Computed values

1. AlGe2Si2As in P3m1: r²SCAN with spin-orbit coupling spin-orbit split-off energy ΔSO (r2SCAN) 0.132 eV, r²SCAN spin-splitting energy ΔE at the VBM 0.000 meV, r2SCAN k-linear spin-splitting coefficient at the VBM 0.00 eV Å, r2SCAN Rashba fraction of the VBM spin texture 0.00 %, r2SCAN spin splitting at the conduction band minimum 2 meV